Calculated properties

Q: What does r2SCAN+U give for FeCsF₃ (C2/m)?
A: The maximum local magnetic moment is 3.47 μB, the magnetization is 0.28 T and the energy of the lowest non-ferromagnetic order relative to the ferromagnetic state is -14 meV per magnetic atom.
In experiments on FeCsF3 (6H, P63/mmc), the saturation moment per atom is 0.28 μB.

Q: What does r2SCAN give for VZnS₂ (R3̄m)?
A: The maximum local magnetic moment is 2.35 μB, the magnetization is 0.00 T and the energy of the lowest non-ferromagnetic order relative to the ferromagnetic state is -132.9 meV per magnetic atom.

Task: estimate the r2SCAN+U result for TcCrF₆ (R3̄).
Answer: maximum local magnetic moment 2.51 μB, magnetization 0.12 T, unsigned degree of spin polarisation at E_F 100 % and energy of the lowest non-ferromagnetic order relative to the ferromagnetic state -44 meV per magnetic atom

Q: What does r2SCAN+U give for CoBaK₂O₄ (I4̄2m)?
A: The maximum local magnetic moment is 3.00 μB, the magnetization is 0.40 T and the energy of the lowest non-ferromagnetic order relative to the ferromagnetic state is 1.5 meV per magnetic atom.

Q: What does PBE give for Fe₄CrTiSi₂ (I4₁/amd)?
A: The maximum local magnetic moment is 1.81 μB, the magnetization is 0.00 T and the energy of the lowest non-ferromagnetic order relative to the ferromagnetic state is -31 meV per magnetic atom.

Task: estimate the r2SCAN+U result for TiTcO4 (I41md).
Answer: maximum local magnetic moment 1.59 μB, magnetization 0.00 T and energy of the lowest non-ferromagnetic order relative to the ferromagnetic state -598 meV per magnetic atom

Q: What does r2SCAN give for NiCo₃Fe₂Si₂ (P4̄m2)?
A: The maximum local magnetic moment is 3.05 μB, the magnetization is 1.44 T, the unsigned degree of spin polarisation at E_F is 47 % and the energy of the lowest non-ferromagnetic order relative to the ferromagnetic state is 182 meV per magnetic atom.

Task: estimate the r2SCAN+U+rVV10 result for Ba4FeCrO4(CO3)2 (P1).
Answer: maximum local magnetic moment 3.36 μB, magnetization 0.00 T and energy of the lowest non-ferromagnetic order relative to the ferromagnetic state -17 meV per magnetic atom

Task: estimate the PBE result for CrPd (Cmcm).
Answer: maximum local magnetic moment 2.96 μB, magnetization 0.00 T, unsigned degree of spin polarisation at E_F 0.0 % and energy of the lowest non-ferromagnetic order relative to the ferromagnetic state -334.5 meV per magnetic atom

Q: What does r2SCAN give for Ni₃Ce₂Si₅ (Ibam)?
A: The maximum local magnetic moment is 0.73 μB, the magnetization is 0.00 T, the unsigned degree of spin polarisation at E_F is 0.0 % and the energy of the lowest non-ferromagnetic order relative to the ferromagnetic state is -11 meV per magnetic atom.

Q: What does r2SCAN give for EuCdSi (P63mc)?
A: The maximum local magnetic moment is 6.82 μB, the magnetization is 1.14 T, the unsigned degree of spin polarisation at E_F is 97 % and the energy of the lowest non-ferromagnetic order relative to the ferromagnetic state is 14 meV per magnetic atom.

Task: estimate the PBEsol result for Ru₂Ni₂₁B₆ (Fm3̄m).
Answer: maximum local magnetic moment 0.66 μB, magnetization 0.16 T, unsigned degree of spin polarisation at E_F 6 % and energy of the lowest non-ferromagnetic order relative to the ferromagnetic state 10 meV per magnetic atom

Task: estimate the HSE06 result for MnNiS₂ (Cm).
Answer: maximum local magnetic moment 4.22 μB and magnetization 0.00 T

Task: estimate the r2SCAN result for Co₂Pr₂SiC (Immm) (remark: 4f moments left out).
Answer: maximum local magnetic moment 0.77 μB, magnetization 0.00 T, unsigned degree of spin polarisation at E_F 0.0 % and energy of the lowest non-ferromagnetic order relative to the ferromagnetic state -18 meV per magnetic atom

Q: What does r2SCAN give for TcVLaSrO₆ (Pc)?
A: The maximum local magnetic moment is 1.48 μB, the magnetization is 0.10 T and the energy of the lowest non-ferromagnetic order relative to the ferromagnetic state is -198 meV per magnetic atom.

Task: estimate the r2SCAN+U result for CrAlLi₂O₄ (P2/m).
Answer: maximum local magnetic moment 2.41 μB, magnetization 0.00 T and energy of the lowest non-ferromagnetic order relative to the ferromagnetic state -37.8 meV per magnetic atom

Q: What does PBE give for K2Cr5S8 (R-3m)?
A: The maximum local magnetic moment is 3.58 μB, the magnetization is 0.59 T, the unsigned degree of spin polarisation at E_F is 100 % and the energy of the lowest non-ferromagnetic order relative to the ferromagnetic state is 20 meV per magnetic atom.

Task: estimate the r2SCAN result for NiYb (Pnma) (remark: the magnetic order is undecided).
Answer: maximum local magnetic moment 0.33 μB, magnetization 0.00 T, unsigned degree of spin polarisation at E_F 0.0 % and energy of the lowest non-ferromagnetic order relative to the ferromagnetic state -2 meV per magnetic atom

Task: estimate the r2SCAN+rVV10 result for VLiF₃ (R3̄).
Answer: maximum local magnetic moment 2.18 μB, magnetization 0.00 T and energy of the lowest non-ferromagnetic order relative to the ferromagnetic state -137 meV per magnetic atom

Task: estimate the r2SCAN+rVV10 result for Mn₇Cs₂As₄Te₂ (Pmm2).
Answer: maximum local magnetic moment 4.13 μB, magnetization 0.15 T and energy of the lowest non-ferromagnetic order relative to the ferromagnetic state -350.6 meV per magnetic atom

Task: estimate the r2SCAN result for ScFe2B2 (I4/mmm) (remark: the magnetic order is undecided).
Answer: maximum local magnetic moment 1.91 μB, magnetization 0.77 T, unsigned degree of spin polarisation at E_F 32 % and energy of the lowest non-ferromagnetic order relative to the ferromagnetic state 3 meV per magnetic atom

Q: What does r2SCAN give for MnNaCl₃ (Pnma)?
A: The maximum local magnetic moment is 4.41 μB, the magnetization is 0.00 T and the energy of the lowest non-ferromagnetic order relative to the ferromagnetic state is -50 meV per magnetic atom.

Q: What does r2SCAN+U give for ordered K₀.₅Li₀.₅MnSi₂O₆ (C2) (remark: the magnetic order is undecided)?
A: The maximum local magnetic moment is 3.34 μB, the magnetization is 0.39 T and the energy of the lowest non-ferromagnetic order relative to the ferromagnetic state is 0.0 meV per magnetic atom.

Task: estimate the r2SCAN+rVV10 result for MnLi₂Se₂ (P4̄2m).
Answer: maximum local magnetic moment 4.20 μB, magnetization 0.00 T and energy of the lowest non-ferromagnetic order relative to the ferromagnetic state -111.1 meV per magnetic atom